At the B2GP-PLYP-D3(BJ)//ωB97X-D3(BJ) level, gaseous CFCl2 (name: dichlorofluoromethyl radical) shows a first adiabatic ionization energy of 8.18 eV and an EA_adiab of 1.96 eV. According to CCSD(T)//ωB97X-D3(BJ), gaseous GaH2Cl (name: chlorodihydridogallium) (remark: not checked against measurements) has a first adiabatic ionization energy of 10.76 eV, an E(neutral) − E(anion) with both at the neutral equilibrium geometry of 0.21 eV, an EA_adiab of 0.70 eV and a vertical photodetachment energy of the anion of 1.67 eV.